Calculated properties

We ran r2SCAN+rVV10 on a zero-bias junction of FE Hf$_{0.5}$Zr$_{0.5}$O$_2$(001) (Pca2_1) with O-terminated RuO$_2$(100) on both sides (6 cation planes thick, ordered alloy, rutile RuO2 strained to fit the film, abrupt single-domain model, polarization counted from cubic fluorite, polarity named as it started, at the interface that the polarization points toward) (remark: not checked against measurements; the film distorted out of its phase; the film reconstructed here) and found that its O(film)–Ru(electrode) contacts per unit interface area is 7.6 per nm², its smallest interatomic separation between film-side O and electrode-side Ru is 1.82 angstrom, its average O–Ru contact length (O in the film, Ru in the electrode) is 1.98 angstrom, its Hf(film)–O(electrode) contacts per unit interface area is 5.0 per nm², its smallest interatomic separation between film-side Hf and electrode-side O is 2.04 angstrom and its average Hf–O contact length (Hf in the film, O in the electrode) is 2.15 angstrom.
We ran optB88-vdW//rev-vdW-DF2 on AlI on Al/Cu-terminated θ-CuAl$_2$(101) (remark: the same calculation in rev-vdW-DF2 missed its lab check on binding energies) and found that its ΔG$_{ads}$ (harmonic approximation, 200 °C, 10 Pa) is -0.69 eV, its ΔG$_{ads}$ (harmonic approximation, 300 °C, 10 Pa) is -0.45 eV and its ΔG$_{ads}$ (harmonic approximation, 400 °C, 10 Pa) is -0.21 eV.
When the band of the Hf-O stretch of O bonded to Hf and Mo (the lower in wavenumber of 2 such; one mode per cell) at the reacting site after the step O-H* + MoO2Cl2 → O-MoO2Cl* + HCl on a-HfO$_2$ with 6.7 surface OH sites per nm² (simulation cell of 1.2 nm²) is calculated with GGA-PBEsol (remark: not checked against measurements; one small patch, and a learned potential made the glass; the product may have lower forms), the IR intensity per cell with the field normal to the surface is 41 km/mol.
When an O atom (bonded to 3 Ga; 3.39 Å from the defect) at interstitial H (charge -1; as a hydroxyl; nearest metals Ga at 2.4 Å, Zn at 2.4 Å, Ga at 2.5 Å, Ga at 2.5 Å and In at 2.8 Å) in amorphous In-Ga-Zn-O (In:Ga:Zn = 1:4:1) is calculated with HSE06 on r2SCAN geometries (remark: such values missed their lab check; a learned potential made the glass; metals trap two of the electrons, and in HSE06 such forms are almost never as stable as charge +1), the C_Q(¹⁷O) is 5.28 MHz.
When an O atom (bonded to 3 In; 2.66 Å from the defect) at an O vacancy holding two H (charge 0; as two H on metals; the missing O was bonded to 4 In; nearest metals In at 2.0 Å, In at 2.2 Å, In at 2.3 Å, In at 2.4 Å and In at 3.3 Å) in amorphous In2O3 is calculated with r²SCAN (remark: such values missed their lab check; a learned potential made the glass), the C_Q(¹⁷O) is 5.00 MHz and the asymmetry parameter of the nuclear quadrupole interaction is 0.80.
When an O atom (bonded to 3 Ir of the surface) of the adsorbed product of the step OMe* → O* + CH3* (earlier: OMe is adsorbed alone) on bare Ir(111) (coverage 0.98 per nm²) is calculated with r2SCAN+rVV10 (remark: the product may have lower forms), the min. O-Ir bond length (to surface) is 2.03 angstrom, the max. O-Ir bond length (adsorbate-substrate) is 2.04 angstrom and the vertical position with respect to the top non-H surface atom prior to adsorption is 1.3 angstrom.
When an H atom (neighbours Zn at 1.78 Å (which has 3 O), In at 1.86 Å (4 O); nearest O at 2.70 and 2.70 Å) at an O vacancy holding one H (charge 0; as H on metal; the missing O was bonded to 1 In, 1 Ga and 1 Zn; nearest metals Ga at 2.1 Å, Zn at 2.2 Å, In at 2.2 Å, Zn at 3.3 Å and Zn at 3.5 Å) in amorphous In-Ga-Zn-O (In:Ga:Zn = 1:3:6) is calculated with LAK on r2SCAN geometries (remark: a learned potential made the glass; it may ionize in a larger cell; this form is never the stable one in HSE06), the s-orbital spin population in the atom's PAW sphere is 0.008 electrons.
When the protonolysis reaction Hf(CH$_3$O)$_4$(g) + CH$_3$SH(g) → Hf(CH$_3$O)$_3$(CH$_3$S)(g) + CH$_3$OH(g) is calculated with transition-state theory with Eckart tunneling on PBE0-D3(BJ)//ωB97X-D3(BJ) (remark: the same calculation in ωB97M-V missed its lab check on rates), the common logarithm of the high-pressure limiting rate coefficient in cm³ molecule⁻¹ s⁻¹ at 100 °C is -15.5, the common logarithm of the high-pressure limiting rate coefficient in cm³ molecule⁻¹ s⁻¹ at 200 °C is -15.2, the common logarithm of the high-pressure limiting rate coefficient in cm³ molecule⁻¹ s⁻¹ at 300 °C is -14.9 and the common logarithm of the high-pressure limiting rate coefficient in cm³ molecule⁻¹ s⁻¹ at 400 °C is -14.7.
We ran rev-vdW-DF2 on B substituting for Si at the coincidence interface of tetragonal MoSi2(110) with two sheets of graphene (one solute atom per 0.71 nm², matched at 4:13 surface cells, rotated by 13.9°, graphene strained by 2.1% and 1.8%) (remark: not checked against measurements; an idealized interface, with no sites tried inside the graphene; the solute relaxes over 1 Å off that site) and found that its impurity segregation energy at the most favourable site with respect to a substitutional lattice site in bulk MoSi$_2$ (negative = exothermic) is -0.10 eV.
When the etch step (*N)2(*NH)SiF + HF(g) + H2O(g) → (*N)(*NH)SiF2 + *NH + H2O(g) (HF breaking the Si-N back bond (to *N), with H2O as the proton's relay) on β-Si$_3$N$_4$(0001) slab covered with 6.0 F/nm² and 6.0 NH/nm² (in-plane cell area of 1.50 nm²) is calculated with HSE06-D3(BJ)//r2SCAN+rVV10 with a ωB97M-V cluster correction (remark: r2SCAN+rVV10 missed its lab check on barriers), the activation barrier relative to the adsorbed reactants is 1.40 eV, the transition-state energy relative to the separated reactants is 0.53 eV and the activation energy of the reverse reaction starting from the adsorbed products is 0.80 eV.
We ran optB86b-vdW on r2SCAN geometries on Ge diffusion via vacancies in Mo1 P1 (P-6m2, no. 187) (substitutional on the Mo site, paired with V_Mo) (remark: not checked against measurements; a structure wasn't relaxed in its final electronic state) and found that its solute–vacancy binding energy (positive = attractive) is 0.29 eV.
When a B atom occupying a Te lattice site (B$_{Te}$) in Cd1 Mg3 Te4 (P-43m, no. 215) (atomically ordered alloy) is calculated with r2SCAN+rVV10 with HSE06 band edges (remark: spin-orbit coupling matters here, and is left out; the host's gap may be too narrow), the transition level ε(2+/3+) measured from the VBM is 0.51 eV, the transition level ε(2+/3+) measured down from the CBM is 2.24 eV, the transition level ε(0/2+) measured from the VBM is 0.67 eV, the transition level ε(0/2+) measured down from the CBM is 2.08 eV, the transition level ε(1−/0) measured from the VBM is 1.34 eV and the transition level ε(1−/0) measured down from the CBM is 1.42 eV.